Computed values

formula & case & theory & remark & result \\
\hline
non-crystalline HfO$_{2}$ carrying 6.7 OH per nm² of surface & surface Hf atom (bonded to 6 O, and to Cl of the adsorbate; 1.4 Å below the adsorbate-free surface's top heavy atom) beside intact adsorbed SiMe2Cl2, coverage 0.84 × 10¹⁴ cm⁻² & PBEsol ΔSCF on r2SCAN+rVV10 geometries & its lab check passed, but had no case like this; one small patch, and a learned potential made the glass; its calibration, in a metal, may not carry over; at best metastable, as a reacted form is lower; a bond of the surface opens; less sure for a transition metal in a compound & Hf 4f7/2 BE (vs. E$_{vac}$ of the adsorbate-free surface, one-point calibration to experiment) 20.83 eV \\
bare (010) surface of NiSi (space group Pnma, b < a and b < c) & Hf atom (bonded to 4 N, and to Si and Ni of the surface) of intact adsorbed Hf(NMe2)4, coverage 0.44 × 10¹⁴ cm⁻² & RPBE ΔSCF on r2SCAN+rVV10 geometries & its lab check passed, but had no case like this; the thin slab distorts; the surface is metastable, as it has a lower form; partly dissociated, with a bond stretched by over 18%; its calibration, in a metal, may not carry over; less sure for a transition metal in a compound & Hf 4f7/2 BE (vs. E$_{F}$, one-point calibration to experiment) 15.74 eV \\
Si(100)-(2×1):F with F–Si–Si–F dimers & Hf atom (in C9H17HfN2; bonded to 2 N and 5 C, and to F of the surface) of reacted HfCp(NMe2)3 (split into C9H17FHfN2 (with F from the slab, with no bond to the surface) and C2H6N (on Si)), coverage 0.85 × 10¹⁴ cm⁻² & PBEsol ΔSCF on r2SCAN+rVV10 geometries & its lab check passed, but had no case like this; its calibration, in a metal, may not carry over; other products may be lower; less sure for a transition metal in a compound & Hf 4f7/2 BE (vs. E$_{vac}$ of the adsorbate-free surface, one-point calibration to experiment) 21.18 eV \\
clean C54-TiSi$_{2}$(001) slab & Hf atom (in C6H18HfN3; bonded to 3 N, and to 2 Si of the surface) of reacted HfCp(NMe2)3 (split into C6H18HfN3 (on Si and Ti) and C5H5 (on Ti)), coverage 0.64 × 10¹⁴ cm⁻² & RPBE ΔSCF on r2SCAN+rVV10 geometries & its lab check passed, but had no case like this; the thin slab distorts; the surface is metastable, as it has a lower form; its calibration, in a metal, may not carry over; other products may be lower; less sure for a transition metal in a compound & Hf 4f7/2 BE (vs. E$_{F}$, one-point calibration to experiment) 14.78 eV \\
O-covered Mo(110) (0.50 ML, threefold sites, 2×1) & Hf atom (in C13H17HfO; bonded to O and 10 C, and to O of the surface) of reacted Hf(MeCp)2Me(OMe) (split into C13H17HfO (on Mo and O) and CH3 (on Mo)), coverage 0.55 × 10¹⁴ cm⁻² & RPBE ΔSCF on r2SCAN+rVV10 geometries & its lab check passed, but had no case like this; its calibration, in a metal, may not carry over; other products may be lower; less sure for a transition metal in a compound & Hf 4f7/2 BE (vs. E$_{F}$, one-point calibration to experiment) 16.06 eV \\
OH-terminated m-ZrO$_{2}$(001) (7.5 bridging OH nm⁻²) & Hf atom (in C8H26HfN4; bonded to 4 N, and to 2 O of the surface) of reacted Hf(NMe2)4 (turned into C8H26HfN4 (with H2 from the slab, on O)), coverage 0.93 × 10¹⁴ cm⁻² & HSE06 ΔSCF on r2SCAN+rVV10 geometries & its lab check passed, but had no case like this; its calibration, in a metal, may not carry over; other products may be lower; less sure for a transition metal in a compound & Hf 4f7/2 BE (vs. E$_{vac}$ of the adsorbate-free surface, one-point calibration to experiment) 20.90 eV \\
(101)-oriented α-cristobalite SiO$_{2}$ with 4.9 × 10¹⁴ surface F atoms/cm² & Hf atom (bonded to 4 N, and to F of the surface) of intact adsorbed Hf(NEtMe)4, coverage 0.61 × 10¹⁴ cm⁻² & r2SCAN ΔSCF on r2SCAN+rVV10 geometries & its lab check passed, but had no case like this; its calibration, in a metal, may not carry over; less sure for a transition metal in a compound & Hf 4f7/2 BE (vs. E$_{vac}$ of the adsorbate-free surface, one-point calibration to experiment) 21.32 eV \\